Calculated properties

formula	space group	case	method	remark	result
Sc4Nb4Bi3As	Amm2	-	r2SCAN-L	doubtful: it includes the strain energy of another functional's geometry	E_mix (ref. ScNbBi and ScNbAs, both I4/mmm) 38.62 meV atom⁻¹
Mg8PSe7	Cm, #8	far pair	PBEsol+SOC	doubtful: it includes the strain energy of another functional's geometry	pair association energy (negative favors association) -0.035 eV